Calculated properties

According to HSEsol, a Sc_Mg-v_Mg pair in magnesium oxide (Fm-3m, #225) (lowest formation energy configuration for each q) (remark: not checked against measurements) has a (+/0) level relative to the valence band maximum of 0.34 eV, a linear pressure coefficient of ε(+1/0) − E_VBM of -2 meV/GPa and a pressure coefficient of the depth of the (+1/0) charge transition level below the conduction band edge of 66 meV/GPa.